Computed values

Compound & Case & Method & Remark & Change in specific resistance relative to the clean grain boundary [fΩ m²] & Resistance-area product [fΩ m²] & Mean electron reflectance [%] & Ballistic Landauer conductance per unit area [×10¹⁵ S/m²] \\
\hline
Mn at the Σ27 (115)[1-10] symmetric tilt grain boundary in fcc Cu & substituting for Cu, 1.0 solute atoms per nm² & PBEsol + Landauer transport & the same calculation in r2SCAN missed its lab check on pure metals' clean boundaries; may depend on the cell's size; what a magnetic solute adds depends strongly on the functional; may not be converged; the boundary changed form in its last relaxation & 0.038 & 0.160 & 15.3 & 0.9591 \\